Computed values

Calculations on Mo at the fcc Cu Σ27(115)[1-10] symmetric tilt grain boundary (solute concentration at the boundary of 1 atom/1.00 nm²) with DFT-PBEsol (remark: only its sign in r2SCAN was checked against measurements) yield a Rice-Wang change in the work of separation per solute atom (negative if embrittling) (solute at its most stable site on either fracture surface) of 0.25 eV. With RPBE, we obtain for Co replacing Al at the coincidence interface of RhAl(110) with O-terminated α-quartz SiO2(0001) (solute coverage 1 atom per 1.25 nm², 10:6 coincidence cell, 0° rotation, SiO2 strained 0.9% and -1.1%) (remark: the same calculation in r2SCAN missed its lab check; an idealized interface, with no sites tried inside the SiO2; the partner has distorted; the conductor would break within itself first; the fracture surfaces are metastable; the bare oxygen-rich face may have a lower form) a Rice-Wang change in the work of separation per solute atom (negative if embrittling) (solute on the RhAl fracture surface) of -0.89 eV.